DFT results

Compound	Space group	Case	Theory	Result
ordered Hf1.5Zr0.5N	Immm	-	PBE	density of states within about 0.4 eV of the Fermi level 0.437 states/eV per atom; energy relative to the Amm2 order 0.085 meV/atom
VW4Ge3Si7	Cm	-	r2SCAN+SOC	density of states within about 0.4 eV of the Fermi level 0.233 states/eV per atom
PtSn3P2	P1	-2.4% biaxial strain in the (001) plane	PBE	density of states within about 0.4 eV of the Fermi level 0.154 states/eV per atom
Li3Mn2La	P6/mmm	-	PW91	density of states within about 0.4 eV of the Fermi level 0.751 states/eV per atom; largest spin moment on one atom 3.530 μB
CoFe15	Pm-3m	-	PBE	density of states within about 0.4 eV of the Fermi level 0.875 states/eV per atom; spin polarisation near the Fermi level 25.89 %; largest spin moment on one atom 2.250 μB
Sn3Si4C5Ge2	Cm	at 1.5 gigapascals	r2SCAN	density of states within about 0.4 eV of the Fermi level 0.155 states/eV per atom
Ni6PtCoSi4	Pm	-	PBE	density of states within about 0.4 eV of the Fermi level 0.440 states/eV per atom
Ni8FeCo7	Fmmm	-	PBE	density of states within about 0.4 eV of the Fermi level 1.114 states/eV per atom; spin polarisation near the Fermi level -67.77 %; largest spin moment on one atom 2.756 μB